La3(TeO6)(BO3) in P63, #173 by r2SCAN + SOC => r2SCAN gap with the coupling 4.32 eV
Rb3Sr2PaS6 in C2/m by r2SCAN + SOC => r2SCAN gap with the coupling 2.26 eV
HgTiMoO6 in P3, #143 by r2SCAN + SOC => r2SCAN gap with the coupling 2.03 eV
C14H28Li4O20 in P-1, #2 by r2SCAN + SOC => r2SCAN gap with the coupling 3.03 eV